Computed values

With RPBE, we obtain for the Σ9 (221)[1-10] symmetrical tilt grain boundary of face-centred cubic Cu (remark: the same calculation in r2SCAN missed its lab check) a grain boundary energy of 0.714 J/m².
Calculations on the second transition state in the aqueous cleavage of the Ge-H bond of Ge(GeH3)2F-H (a cluster model of germanium) by water (3 further explicit waters, in pure water, associative path; at this point: Ge-H breaks and 4 H transfers) with B3LYP-D4/C-PCM yield a Ge-H distance (bond to the leaving group) of 1.821 Å and a magnitude of the imaginary frequency of 959 cm-1.
With r²SCAN-D4//ωB97X-D3(BJ), we obtain for the gas-phase dissociative ionization e⁻ + GeCl3(OiPr) → GeCl3 + OiPr⁺ (rearranged) + 2 e⁻ (remark: not checked against measurements) a thermochemical threshold energy at 0 K of 9.14 eV.
Calculations on aqueous [Ru(NO3)(H2O)5]²⁺ (octahedral, doublet, ligand bound by 1 O; ligand, in any protonation state: nitrate) with ωB97M-V/SMD//B3LYP-D4 with no outer waters yield a Wiberg bond order from Ru to the ligand's O of 0.49, a lowest Wiberg bond order from Ru to water of 0.33 and a highest Wiberg bond order from Ru to water of 0.41.
With ωB97M-V without VV10//ωB97X-D3(BJ), we obtain for gaseous NiClBr (name: bromochloronickel) a dipole moment of 0.29 D.
Calculations on the reaction BCl3 → BCl2* + Cl* on dried amorphous SiO2 with 1.4 × 10¹⁴ free OH/cm² and strained, exposed surface Si (cell footprint 1.45 nm², gas pressure set to 10 Pa) with transition-state theory on r²SCAN+rVV10 (remark: this method missed its lab check on sticking probabilities; one patch of a glass that a learned potential made; the slab has a lower form) yield a Arrhenius activation energy of the reaction from the adsorbed state (250 °C) of 0.31 eV, a log10 of the prefactor of the reaction from the adsorbed state in s⁻¹ (250 °C) of 13.0, a log10 of the rate constant of the reaction from the adsorbed state in s⁻¹ (250 °C) of 10.0, a log10 of the reverse rate constant in s⁻¹ (250 °C) of -3.5 and a log10 of the forward rate per site in s⁻¹, ignoring the reverse reaction (250 °C) of 2.2.
Calculations on a substitutional Fe atom (FeC) in cubic diamond (carbon) (neutral defects at 1e20 cm⁻³) with HSE06 (partly with r²SCAN force constants) + T-matrix and Boltzmann transport (remark: the same calculation in r2SCAN missed its lab check; from a small supercell, whose images affect the defect strongly) yield a lattice thermal conductivity at 300 K (free paths limited by boundaries to 20 nm) of 64.4 W/(m K), a lattice thermal conductivity at 300 K (free paths limited by boundaries to 100 nm) of 176 W/(m K) and a lattice thermal conductivity at 300 K (free paths limited by boundaries to 1000 nm) of 346 W/(m K).
With rev-vdW-DF2, we obtain for HF* → F* + H* on Ru/Si-terminated CsCl-type RuSi(110) (remark: this method missed its lab check) an activation barrier from the adsorbed reactant of 0.57 eV and an energy of the transition state relative to the gas-phase reactant of 0.39 eV.
With r²SCAN with semicore states, we obtain for an In atom (bonded to 5 O at 2.09 to 2.29 Å) in amorphous In-Zn oxide (In:Zn = 2:1) (defect-free, quenched sample 2) (remark: such values missed their lab check, which had only other elements; a learned potential made the glass) a quadrupole coupling C_Q of ¹¹⁵In of -116 MHz.
Calculations on an O interstitial (O_i) in cubic aluminum arsenide (zero net charge) with r²SCAN + T-matrix and Boltzmann transport (remark: this method missed its lab check; rough, as an atom is too loosely held to be harmonic) yield a threshold defect concentration (lowering the lattice thermal conductivity at 300 K by 10%) of 5.3e+18 cm⁻³ and a threshold defect concentration (lowering the lattice thermal conductivity at 300 K by 50%) of 7.4e+19 cm⁻³.
With transition-state theory on ωB97M-V//r²SCAN+rVV10, we obtain for the reaction O-H* + Ru(chd)(CO)3 → O-Ru(CO)3(chd·H)* (Ru(chd)(CO)3 = tricarbonyl(1,3-cyclohexadiene)ruthenium) on a-TiO2 with an OH site density of 4.1 sites/nm² (cell footprint 1.46 nm², gas pressure set to 10 Pa) (remark: r2SCAN+rVV10 missed its lab check on sticking probabilities; one patch of a glass that a learned potential made) a Arrhenius activation energy of the reaction from the adsorbed state (250 °C) of 0.79 eV, a log10 of the rate constant of the reaction from the adsorbed state in s⁻¹ (250 °C) of 4.3, a log10 of the reverse rate constant in s⁻¹ (250 °C) of 5.4 and a log10 of the forward rate per site in s⁻¹, ignoring the reverse reaction (250 °C) of -1.4.
Calculations on the reaction In(CH3)3(g) + H* → In(CH3)2* + CH4(g) (exchange with a surface group; the molecule's C atom bonds to the surface group's H atom, and the rest of the molecule stays on the surface) at a surface N adatom on H-passivated InN(0001) (2×2) surface with N adatoms (1.30 nm² slab cell) with rev-vdW-DF2//r²SCAN+rVV10 (remark: not checked against measurements) yield an adsorption energy before reaction (negative if bound) of -0.47 eV, a reaction energy (from the separated reactants to the separated products) of -0.78 eV, a reaction energy (from the separated reactants to the adsorbed products, before desorption) of -0.98 eV and a desorption energy of the gaseous product of 0.20 eV.
Calculations on the third intermediate in the aqueous cleavage of the Si-O bond of Si(OH)2F-OSi(OH)3 (a cluster model of SiO2) by water (helped by H2SO4) (3 further explicit waters, etchant at 1 mol/L, its parts already together, associative path; at this point: adduct) with B3LYP-D4/C-PCM yield a Si-O distance (bond to the leaving group) of 1.925 Å.
Calculations on an O atom (neighbours In at 2.10 Å (which has 7 O), In at 2.10 Å (5 O), In at 2.17 Å (4 O), In at 2.28 Å (7 O); 2.95 Å from the defect) at an O vacancy (charge +1; the missing O was bonded to 3 In and 1 Ga; nearest metals Ga at 2.1 Å, In at 2.1 Å, In at 2.3 Å, In at 2.5 Å and Ga at 3.3 Å) in amorphous In-Ga mixed oxide with a molar In-to-Ga ratio of 1:1 with r²SCAN (remark: a learned potential made the glass; this form is never the stable one in HSE06) yield a net s spin on the atom (in its PAW sphere) of 0.007 electrons and a net p spin on the atom (in its PAW sphere) of 0.054 electrons.
With ωB97M-V/SMD//B3LYP-D4 with no outer waters, we obtain for [VCl(H2O)5]⁺(aq) (oct., spin mult. 4) a HOMO energy of -7.614 eV, a LUMO energy (may be a diffuse state) of 0.385 eV, a continuum solvation energy of -383.3 kJ/mol and a dipole moment (about the center of mass) of 15.39 D.
With HSE06 on r²SCAN geometries, we obtain for an O atom (neighbours Ga at 1.85 Å (which has 4 O), Zn at 1.94 Å (4 O), In at 2.31 Å (7 O), In at 2.48 Å (6 O); 2.56 Å from the defect) at interstitial H (charge 0; as H on metal; nearest metals Zn at 1.7 Å, Zn at 2.8 Å, Ga at 2.9 Å, In at 3.2 Å and In at 3.3 Å) in amorphous In-Ga-Zn-O (In:Ga:Zn = 2:1:2) (remark: a learned potential made the glass; the structure isn't a minimum in HSE06; this form is never the stable one in HSE06) an isotropic ¹⁷O hyperfine coupling of -30.2 MHz, a principal ¹⁷O hyperfine value (smallest in size) of -13.2 MHz, a principal ¹⁷O hyperfine value (middle in size) of -13.3 MHz and a principal ¹⁷O hyperfine value (largest in size) of -64.0 MHz.
With rev-vdW-DF2, we obtain for one Ga atom filling a single Pt vacancy 4.0 Å beneath the Si-terminated (011) facet of PtSi (axis convention b < a < c) (remark: this method missed its lab check on pure metals) a substitution energy (Ga taken from gaseous GaH3 minus 3/2 H2, Pt returned to solid Pt) of 1.01 eV.
With r²SCAN, we obtain for interstitial Ga (Ga_i) in β-gallia (C2/m) (spin state with total moment 1 μB for defect charge +2 and 0 μB for defect charge +1) (remark: one charge is never the lowest (negative U); the host also self-traps holes; such values missed their lab check) an emission width at 0 K (hole capture at charge +1) of 0.55 eV.
Calculations on Rh(cyclo[C(CHCH3)CHCHCHCH]) adsorbed on Rh(111) precovered with 4.0 N per nm² (simulation cell of 1.01 nm² in the surface plane) with RPBE//rev-vdW-DF2 (remark: the same calculation in rev-vdW-DF2 missed its lab check on clean surfaces; it binds differently on the clean surface) yield a change in adsorption energy from the clean surface (positive if weaker) of -0.19 eV.
Calculations on an In atom (with a share of the trapped electrons; neighbours O at 2.08, 2.13 and 2.18 Å; nearest metal In at 2.98 Å; 1.76 Å from the defect) at an O vacancy (charge 0; the missing O was bonded to 3 In; nearest metals In at 1.8 Å, In at 1.9 Å, In at 2.3 Å, Zn at 3.1 Å and Zn at 3.2 Å) in amorphous In-Zn mixed oxide with a molar In-to-Zn ratio of 1:5 with HSE06 ΔSCF on r²SCAN geometries (remark: not checked against measurements; a learned potential made the glass) yield a core-level In 3d binding-energy shift (relative to its element's mean in the defect-free film) of -0.04 eV.
Calculations on diffusion of interstitial Hf in CuAu-I ordered As2GaIn (an ordered alloy, path: the lowest for long-range travel within one plane, charge +2) with PBEsol (remark: a rival form or path lies close; not checked against measurements) yield a migration volume (positive if pressure raises the barrier) of -11.8 Å³, a slope of the migration barrier with tensile biaxial strain in the (001) plane of 64 meV/%, a slope of the migration barrier with tensile strain under uniaxial stress along [100] of the tetragonal cell (minimum over orientations) of 28 meV/% and a slope of the migration barrier with tensile strain under uniaxial stress along [100] of the tetragonal cell (maximum over orientations) of 31 meV/%.
Calculations on β-Si3N4(0001) carrying OH at 6.0 per nm² and NH at 6.0 per nm², with 4.0 OH per nm² converted to Cl (lateral cell area of 1.50 nm²) with RPBE//r²SCAN+rVV10 (remark: the starting surface has a lower form) yield a shift of the vacuum level from the unmodified surface (against the potential deep in the slab) of -0.12 eV.
Calculations on a Ga atom (neighbours O at 1.83, 1.83, 1.84 and 1.89 Å; nearest metal Ga at 2.83 Å) in amorphous In-Ga-Zn-O (In:Ga:Zn = 1:2:1) (pristine, quenched model 2) with r²SCAN ΔSCF (remark: not checked against measurements; a learned potential made the glass) yield a core-level Ga 2p binding-energy shift (relative to its element's mean in the defect-free film) of 0.09 eV.
With r²SCAN+rVV10, we obtain for a 5-layer stack of MoS2 in AbA BcB CaC BcB AbA stacking (sites lettered from the bottom, anions in capitals) (remark: not checked against measurements) a mean electrostatic potential at layer 5's atoms minus layer 4's (from the bottom) of 46.9 mV and an electron transfer upward from layer 4 to layer 5 of -1.68 ×10¹² cm⁻².